First-principles data

Calculations on the W_Ga defect in monoclinic GaInO4Zn (P2/m, No. 10) (net charge +3, row-wise ordering of Ga and Zn atoms) with r2SCAN meta-GGA (remark: such values missed their lab check) yield an initial-state O 1s binding-energy shift from the perfect crystal (one atom 1.8 Å from the defect's centre, the 3rd highest in value of 3 sorts there) of 2.29 eV, an initial-state O 1s binding-energy shift from the perfect crystal (mean over 2 atoms 1.8 Å from the defect's centre, the 2nd highest in value of 3 sorts there) of 2.62 eV, an initial-state O 1s binding-energy shift from the perfect crystal (one atom 1.8 Å from the defect's centre, the highest in value of 3 sorts there) of 2.77 eV and an initial-state O 1s binding-energy shift from the perfect crystal (one atom 2.1 Å from the defect's centre) of 1.95 eV.